Calculated properties

With RPBE//rev-vdW-DF2, we obtain for (CH$_3$)$_3$CN adsorbed on Si-terminated tetragonal WSi$_2$(112) (1.66 nm² cell) (remark: not checked against measurements; the surface itself rearranges) an average formation energy per adsorbate at a coverage of 3.6 nm⁻², relative to gas-phase CH$_4$, NH$_3$ and H$_2$ of 4.39 eV.
With optB88-vdW//rev-vdW-DF2, we obtain for N(CH$_3$)$_2$* on Si/Ti-terminated Ti$_5$Si$_3$(0001) (1.44 nm² cell) (remark: not checked against measurements; the program warned about an electronic state) an average formation energy per adsorbate at a coverage of 0.7 nm⁻², relative to gas-phase CH$_4$, NH$_3$ and H$_2$ of 0.21 eV.
Calculations on the CH-covered Mo/N-terminated β-Mo$_2$N(001) surface (1.08 nm² cell) with r²SCAN+rVV10//rev-vdW-DF2 (remark: not checked against measurements; the surface itself rearranges; lies above a mixture of thinner and denser layers in rev-vdW-DF2) yield an integral formation energy per adsorbate at 9.3 nm⁻², CH$_4$(g)/H$_2$(g) references of 1.41 eV.
With r²SCAN+rVV10//rev-vdW-DF2, we obtain for an adlayer of (CH3)3CN on Mo(111) (1.2 nm² cell) (remark: not checked against measurements) an average formation energy per adsorbate at a coverage of 0.8 nm⁻², relative to gas-phase CH$_4$, NH$_3$ and H$_2$ of 1.61 eV, an average formation energy per adsorbate at a coverage of 1.7 nm⁻², relative to gas-phase CH$_4$, NH$_3$ and H$_2$ of 1.71 eV, an average formation energy per adsorbate at a coverage of 2.5 nm⁻², relative to gas-phase CH$_4$, NH$_3$ and H$_2$ of 1.67 eV, an average formation energy per adsorbate at a coverage of 3.3 nm⁻², relative to gas-phase CH$_4$, NH$_3$ and H$_2$ of 1.77 eV and an average formation energy per adsorbate at a coverage of 4.2 nm⁻², relative to gas-phase CH$_4$, NH$_3$ and H$_2$ of 2.16 eV.